Simulation summary

Crystal; Symmetry; Functional; Atomic volume [Å3/atom]
Cs2LiInF6; Fm-3m; r2SCAN; 16.4